amorphous InGaZnO4 (cooled at 270 K/ps), Zn atom (neighbours O at 1.91, 1.95 and 1.96 Å; H at 1.71 Å; nearest metal Zn at 2.81 Å; 1.71 Å from the defect) at interstitial H (charge 0; as H on metal; nearest metals Zn at 1.7 Å, Zn at 1.9 Å, In at 2.7 Å, Ga at 2.9 Å and Ga at 3.1 Å) by LAK on r2SCAN geometries (remark: a learned potential made the glass; the structure isn't a minimum in HSE06; this form is never the stable one in HSE06) => net s spin on the atom (in its PAW sphere) 0.001 electrons, net p spin on the atom (in its PAW sphere) 0.026 electrons, net d spin on the atom (in its PAW sphere) 0.048 electrons